Bi2CN2O2 in P-3m1 by GGA-PBEsol -> mean electron effective mass 0.67 m_e